Calculated properties

crystal; symmetry; case; functional; computed E_gap [eV]; measured
SiC2N4; Pn-3m; -; r2SCAN+SOC; 4.82; -
chalcopyrite CuGaSe2; I-42d; at 4 GPa; HSE06; 1.58; CuGaSe2 (chalcopyrite, I-42d) at ambient pressure: band gap = 1.68 eV (300 K)
rock-salt CaO; Fm-3m; -; TASK; 5.29; band gap = 7.0 eV
tetragonal ScHf2Cu3; P4/mmm, tetragonal; -; r2SCAN+SOC; 0.00; -
orthorhombic BaAgZn2Ga; Imm2, orthorhombic; P = 3 GPa; r2SCAN+SOC; 0.00; -
hexagonal NaAlAsH; P63mc, hexagonal; -; HSE06; 2.81; -
tetragonal Bi2O2Se (bismuth oxyselenide); I4/mmm, tetragonal; under biaxial strain of -3% in the (110) plane; HSE06; 1.06; -
tetragonal PbSe2 (lead diselenide); I4/mcm, tetragonal; +1.5% biaxial strain parallel to (001), zero out-of-plane strain; PBEsol; 0.00; -
monoclinic TaReMoP3; Cm, monoclinic; -; MS-PBEl; 0.00; -
tetragonal B2CSe; I-42d, tetragonal; lattice parameters set to B2CS values; HSE06; 1.50; -
TaMnCoAl; F-43m; at 3 GPa; HSE06; 1.50; -
cubic MgAu2Al; Fm-3m, cubic; -; WC; 0.00; -